First-principles data

1. Ta₂AlC (tantalum aluminum carbide) (P6₃/mmc, No. 194), Cu dopant on an Al site: r²SCAN (remark: not checked against measurements) Cu impurity formation energy, referenced to bulk Cu and bulk Al 0.98 eV